Formula & Space group & System & Functional & Result \\
\hline
SnSi$_3$CGe$_3$(0 1 0) surface & Cm, #8 & 3.8 Å slab & PBE & electron affinity (EA) 4.37 eV \\
Mn$_3$NiTe$_4$ & P2/m, #10 & - & PBEsol & DOS near E$_F$ (about ±0.4 eV) 0.679 states/eV per atom; spin polarisation in the vicinity of the Fermi level -5.26 %; maximum site-projected spin moment 4.013 μB \\
Hf$_3$Ge$_2$ & P4/mbm, #127 & substitutional As on the Ge site (As$_{Ge}$), 1-in-12 replacement & PET-OMat-S (machine-learned potential) & substitution energy E$_{sub}$ -0.49 eV \\
ordered Ge$_{0.5}$Si$_{0.5}$O$_2$(0 1 0) surface & Cmmm, #65 & 12.3 Å slab & PBE & surface formation energy 0.91 J/m2 \\